{"compound": "Au3 Cu1 Pd2 Sn6 (10-10)", "space_group": "P-3m1, no. 164", "system": "3.6 Å thin film", "method": "r2SCAN", "electron work function [eV]": 4.53}
{"compound": "Mg4Te3SO16", "space_group": "P-43m", "method": "r2SCAN", "formation energy [eV/atom]": -1.68}
{"compound": "Nb1 Pt3 Rh1", "system": "thin film exposing the (001) face, approximately 8 Å in thickness, {110}-oriented in the parent tetragonal frame, titanium in place of the outermost niobium", "method": "r2SCAN", "electron work function [eV]": 4.95}
{"compound": "fluorite-type PtAl2 (311)", "space_group": "Fm-3m, no. 225", "system": "7.1 Å thin film", "method": "HSE06", "average DOS within approximately ±0.2 eV of the Fermi level [states/eV per atom]": 0.419}
{"compound": "Ta5Nb2Co6", "space_group": "R-3m", "system": "(10-11) surface, 4.2 Å film", "method": "HSE03", "average DOS within approximately ±0.2 eV of the Fermi level [states/eV per atom]": 0.774, "electron spin polarization in an energy window around EF [%]": -22.53, "largest local magnetic moment (spin contribution) [Bohr magnetons]": 1.825}
{"compound": "Al4 Co1 Pt1 Ru2", "space_group": "Cmmm, no. 65", "system": "neutral missing ruthenium atom (v_Ru), 32-atom supercell", "method": "HSE06", "average DOS within approximately ±0.4 eV of the Fermi level [states/eV per atom]": 0.235, "electron spin polarization in an energy window around EF [%]": 8.41, "total magnetic moment per cell [Bohr magnetons]": 3.748, "largest local magnetic moment (spin contribution) [Bohr magnetons]": 1.551}
{"compound": "S4 Ta1", "space_group": "C2/c, no. 15", "system": "selenium substituting for sulfur (Se_S) (site 4 of 4), 1 out of 32", "method": "r²SCAN+D3(BJ)", "lattice parameter along the a axis [Å]": 13.35, "lattice constant b [Å]": 10.44, "cell parameter along the c axis [Å]": 7.011, "avg. dopant–NN distance [Å]": 2.224, "relative change in volume per atom [%]": 0.451}
{"compound": "Ag1 Al2 Si1 Sr1 (010)", "space_group": "Imm2, no. 44", "system": "10.9 Å thin film", "method": "LDA", "electron work function [eV]": 3.82}
{"compound": "B1 In1 P2 (11-20)", "space_group": "P3m1, no. 156", "system": "5.4 Å thin film", "method": "r2SCAN", "⟨dNN⟩ [Å]": 2.153, "slab thickness between the outermost nuclei [Å]": 4.798, "min. internuclear distance [Å]": 1.926}
{"compound": "Cu2 Mg1 Zn4", "space_group": "R-3m, no. 166", "method": "r²SCAN+rVV10", "calculated band-gap energy [eV]": 0.00}
{"compound": "Zr3N2S", "space_group": "P63/mmc", "system": "neutral S vacancy, 48-atom cell, from the pure elements", "method": "HSE06", "remark": "doubtful: it includes the strain energy of another functional's geometry", "E_f [eV]": 4.12}
{"compound": "Al5 As1 P3 Sb1", "space_group": "Cm, no. 8", "method": "MACE-MPA-0 (machine-learned potential)", "longitudinal sound velocity vl (polycrystalline) [km s⁻¹]": 6.620, "S-wave velocity of the polycrystalline material [km s⁻¹]": 3.550, "Debye temperature ΘD from the average sound velocity [K]": 416.9}
{"compound": "Ag1 Ge3 La2 Zn4", "space_group": "C222, no. 21", "system": "indium substituting for germanium (In_Ge) (4-fold site), 1 out of 9", "method": "optB88-vdW", "remark": "doubtful: it includes the strain energy of another functional's geometry", "energy of substitution [eV]": 0.16}
{"compound": "Mn1 O6 Sn1 Y2", "space_group": "R3, no. 146", "system": "neutral missing tin atom (v_Sn), 40-atom simulation cell, with respect to the elemental phases", "method": "PBEsol", "E_f [eV]": 0.68}
{"compound": "L12 MnNi3", "system": "gallium substituting for nickel (Ga_Ni), 1 out of 24", "method": "HSE06", "average DOS within approximately ±0.4 eV of the Fermi level [states/eV per atom]": 0.229, "electron spin polarization in an energy window around EF [%]": -13.90, "largest local magnetic moment (spin contribution) [Bohr magnetons]": 3.964}
{"compound": "Ga2 Pd1 Ru1 (110)", "space_group": "Fm-3m, no. 225", "system": "6.4 Å thin film", "method": "r2SCAN", "surface energy σ [J/m^2]": 1.31}